Calculations on interstitial H at the Σ9 (221)[1-10] symmetric tilt grain boundary in fluorite CoSi2 (most stable interstitial segregation site, A = 1.27 nm² per solute atom) with r²SCAN (remark: not checked against measurements) yield a ΔE<sub>seg</sub> (bulk interstitial reference in CoSi<sub>2</sub>, negative = segregation favored) of -0.69 eV.